[G0W0@ωB97X-D3(BJ)//ωB97X-D3(BJ)] gaseous Mg(SiH3)2, name: bis(silyl)magnesium (remark: not checked against measurements): IE of occupied level 2, numbered from the top with degenerate levels merged = 10.3 eV, IE of occupied level 3, numbered from the top with degenerate levels merged = 12.1 eV, IE of occupied level 4, numbered from the top with degenerate levels merged = 17.2 eV
[r2SCAN] ordered In0.5Al0.5P (P-4m2, #115), Mo substitutional on Al: shortest Mo–P separation, defect charge +1 = 2.39 Å, distance of the Mo atom from the lattice site, charge +1 = 0.01 Å, shortest Mo–P separation, defect charge -1 = 2.36 Å, distance of the Mo atom from the lattice site, charge -1 = 0.01 Å
[r2SCAN molecular dynamics] (2×1)-reconstructed silicon (100) surface with one chlorine atom bonded to each dimer atom, recoil ejection of Si from the surface, surface-normal outward recoil, Er = 13.44 eV, Si with 4 Si-Si bonds to the surface, 3.15 Å below the topmost atom, lateral cell 1.18 nm², 0 K, one trajectory: atomic-sphere magnetic moment of the Si at t = 5.71 fs = 0.00 μ_B, atomic-sphere magnetic moment of the Si at t = 12.03 fs = 0.00 μ_B, atomic-sphere magnetic moment of the Si at t = 17.96 fs = 0.00 μ_B, atomic-sphere magnetic moment of the Si at t = 25.81 fs = 0.12 μ_B, atomic-sphere magnetic moment of the Si at t = 34.89 fs = 0.00 μ_B, atomic-sphere magnetic moment of the Si at t = 45.49 fs = 0.00 μ_B
[LAK on r2SCAN geometries] amorphous Ga-Zn oxide (Ga:Zn = 2:1), O atom (bonded to 1 Ga and 2 Zn; to 2 Ga and 2 Zn without the defect; 2.45 Å from the defect) at an O vacancy (charge 0; the missing O was bonded to 2 Ga and 2 Zn; nearest metals Zn at 1.6 Å, Zn at 1.6 Å, Ga at 1.9 Å, Ga at 2.5 Å and Ga at 3.5 Å) (remark: such values missed their lab check; a learned potential made the glass): C_Q (e²qQ/h) of ¹⁷O = 2.84 MHz
[ωB97X-D3(BJ)] activated complex in the gas-phase protolytic reaction TiI4 + CH3C(O)OH → Ti(CH3C(O)O)I3 + HI, singlet PES: d(H–I) of the forming bond = 1.67 Å, BO_Mayer(H–I) of the forming bond = 0.83
[r2SCAN] niobium silicide (NbSi2) (P6_222, #180), P interstitial defect, most stable position, P coordination: 4 Si + 4 Nb: QTAIM atomic charge q(P) = -2.02 e, P Bader volume = 18.1 Å³
[ωB97X-D3(BJ)] gas-phase addition reaction of RuOF4 with NH3 giving Ru(NH2)(OH)F4 (remark: spin-contaminated): zero-point energy correction to the reaction enthalpy = -3.1 kJ/mol
[rev-vdW-DF2] elementary step SiH3N(CH3)2* → SiH2N(CH3)2* + H* on the Si termination of tetragonal WSi2(112) at 8.0 nm⁻² Cl precoverage, periodic surface cell of 1.24 square nanometres (remark: this method missed its lab check on clean surfaces' barriers; the layer has a lower arrangement that the search missed; the surface itself rearranges; may include a further rebuilding of the surface): transition-state energy referenced to the vapor-phase reactant = 1.09 eV
[r2SCAN ΔSCF on r2SCAN+rVV10 geometries] adsorbate-free cubic-phase TaN(100) with structural distortion, Si atom (bonded to 2 H and 2 N, and to N of the surface) of intact adsorbed SiH2(NEt2)2, surface coverage 0.65 nm⁻² (remark: not checked against measurements; the thin slab distorts; the surface is metastable, as it has a lower form; the slab is probably too thin, so it may be 0.4 eV off): core-level Si 2p3/2 binding-energy shift (relative to Si bonded to 2 H and 2 N in gaseous SiH2(NEt2)2, after adding the adsorbate-free surface's work function) = -0.60 eV, initial-state part of the Si 2p3/2 shift (relative to Si bonded to 2 H and 2 N in gaseous SiH2(NEt2)2, after adding the adsorbate-free surface's work function) = 1.97 eV, final-state (screening) part of the Si 2p3/2 shift (relative to Si bonded to 2 H and 2 N in gaseous SiH2(NEt2)2, after adding the adsorbate-free surface's work function) = -2.57 eV
[rev-vdW-DF2] amorphous InGaZnO4 with 6.9 OH/nm², band of the antisymmetric Ga-O stretch of OH bonded to Ga and W (mixed with the skeletal bend at W bonded to four F and three O; symmetric W-O stretch of OH bonded to Ga and W; one mode per cell) at the reacting site after the step O-WF5* + H2O → O-WF4(OH)* + HF (earlier: WF6 binds at O-H and loses F as HF), slab model with a cell area of 1.2 nm² (remark: such values missed their lab check in r2SCAN+rVV10; one small patch, and a learned potential made the glass; the product may have lower forms): harmonic vibrational frequency = 473 cm^-1
[HSE06 on r2SCAN geometries] amorphous 4:1:1 indium-gallium-zinc oxide, In atom (bonded to 6 O at 2.11 to 2.63 Å), quenched, defect-free, sample ID 5 (remark: such values missed their lab check, which had only other elements; a learned potential made the glass): ¹¹⁵In quadrupolar coupling constant C_Q = 210 MHz
[r2SCAN with HSE06 band edges + a polaron self-interaction correction] tetragonal PbTiO3, Er substitutional on Pb (remark: the host's gap is unsure; this method missed its lab check; 4f levels left out): (0/+1) defect level above the top of the valence band = 2.96 eV, donor ionization energy (0/+1) = 0.09 eV